Computed values

Formula, Method, Remark, Energy relative to ½ O2 (at its deepest site) [eV], Energy relative to an adatom on the pristine sheet (at its deepest site) [eV]
one O atom on suspended monolayer hexagonal BN with a tetravacancy of one N and its three bonded neighbours, RPBE-D3(0) on r2SCAN+rVV10 geometries, barely checked against measurements; bonds of the sheet break open, -1.67, -2.95